DFT results

## ZrTi5N6 (C2/m)
DFT (r2SCAN) results
remark: 100% if the elements aren't told apart
share of the equilibrium shape on its main form of face: 67 %

## GaCo4Ti3 (R-3m, #166)
DFT (r2SCAN) results
remark: 65% if the elements aren't told apart
share of the equilibrium shape on its main form of face: 34.1 %

## Sc3SbSe2 (C2/c)
r²SCAN+rVV10 results
remark: 100% if the elements aren't told apart
share of the equilibrium shape on its main form of face: 67 %

## Mn2Co3Si (P-3m1)
DFT (r2SCAN) results
remark: 46% if the elements aren't told apart
share of the equilibrium shape on its main form of face: 29 %

## Au5Mn2 (C2/m, #12)
DFT (r2SCAN) results
remark: 61% if the elements aren't told apart
share of the equilibrium shape on its main form of face: 32 %

## Pt2Mo-type Ni2V (Immm, #71)
DFT (r2SCAN) results
remark: 55% if the elements aren't told apart
share of the equilibrium shape on its main form of face: 34 %

## BiIn2Te (P4/mmm, #123)
r²SCAN+rVV10 results
remark: 80% if the elements aren't told apart
share of the equilibrium shape on its main form of face: 55 %

## Er5P4Se (Immm)
DFT (r2SCAN) results
remark: 96% if the elements aren't told apart
share of the equilibrium shape on its main form of face: 61 %

## Bi2La5Sb2 (C2/m, #12)
r²SCAN+rVV10 results
remark: 62% if the elements aren't told apart
share of the equilibrium shape on its main form of face: 32 %

## Ag3PdLi (C2/c, #15)
r²SCAN+rVV10 results
remark: 46% if the elements aren't told apart
share of the equilibrium shape on its main form of face: 23 %

## Bi3Te2S2 (C2/m)
r²SCAN+rVV10 results
remark: with most of the surface rearranged
share of the equilibrium shape on its main form of face: 47 %

## chalcopyrite CdSnAs2 (I-42d)
r²SCAN+rVV10 results
remark: 41% if the elements aren't told apart
share of the equilibrium shape on its main form of face: 28 %

## Mn7ZnN2 (P4/mmm)
DFT (r2SCAN) results
remark: 68% if the elements aren't told apart
share of the equilibrium shape on its main form of face: 43 %

## W5Nb2 (R-3m, #166), face: (0 1 14)
DFT (r2SCAN) results
remark: 58% if the elements aren't told apart
share of the equilibrium shape on its main form of face: 30.2 %

## InSiS3 (P1, #1)
r²SCAN+rVV10 results
remark: with most of the surface rearranged
share of the equilibrium shape on its main form of face: 22 %
flatness of the equilibrium shape: 1.17